DFT results

Compound, Symmetry, Functional, K_0 [GPa]
Ca₂PdPt₃Ge₄ (calcium palladium platinum germanide), "P4̄m2, #115", DFT-r2SCAN, 116